According to r²SCAN, Fe2CoP (space group I-4) has a formation enthalpy of -0.3 eV per atom. According to r²SCAN, NiPtSi (space group Pnma) (no spin) has a formation enthalpy of -0.6 eV per atom. At the r2SCAN+U level, Br3Cs4NiO2 (space group P-1) shows a formation enthalpy of -1.7 eV per atom. According to r2SCAN+U+rVV10, Cl3KMo (space group C2/m) has a formation enthalpy of -1.5 eV per atom. According to r²SCAN, Li2Ba4Bi3 (space group I4/mmm) has a formation enthalpy of -1.0 eV per atom. At the r2SCAN+rVV10 level, Li4SrP2 (space group R-3m) shows a formation enthalpy of -1.0 eV per atom. According to r²SCAN, Be2(BO3)F (space group R-3c) has a formation enthalpy of -3.0 eV per atom. According to r²SCAN, Fe2LiMoO6 (space group R3) has a formation enthalpy of -1.9 eV per atom.